Simulation summary

When Zr6VAs2 in P-62m is calculated with DFT (r2SCAN), the electrons per atom (filled shells, Zr 4d) is 3.1, the band centre from the Fermi level (filled shells, Zr 4d) is -1.75 eV, the electrons per atom (filled shells, V 3d) is 4.0, the band centre from the Fermi level (filled shells, V 3d) is -1.45 eV, the electrons per atom (filled shells, As 4s) is 1.5 and the band centre from the Fermi level (filled shells, As 4s) is -11.69 eV.
We ran r2SCAN shifted to the HSE06 gap on monoclinic MgV2Ir3Sb3 in Cc, No. 9 and found that its refractive index at 589 nm (at 41° from c) is 5.41, its refractive index at 589 nm (along b) is 5.71 and its refractive index at 589 nm (at 21° from a) is 5.66.
When tetragonal La2Au3GaAl4 in P-4m2, No. 115 is calculated with DFT (r2SCAN), the field gradient Vzz (La) is 6.75 ×10²¹ V/m², the field gradient's asymmetry (La) is 0.58, the quadrupole coupling size (La) is 33.6 MHz, the highest NQR line (La) is 6.95 MHz, the field gradient Vzz (Ga) is -8.95 ×10²¹ V/m² and the field gradient's asymmetry (Ga) is 0.00.
We ran r2SCAN+rVV10 on monoclinic MgMnTe4 in P21/c, No. 14 and found that its volume is 28.3 Å³ per atom.